First-principles data

r²SCAN run on AgTlCoCl4 (I-4), spins parallel finished: magnetic moment = 0.43 μB/atom
HSE06 run on PrCuAl3 (I4mm), on the lattice of PrAgAl3 finished: magnetic moment = 0.41 μB/atom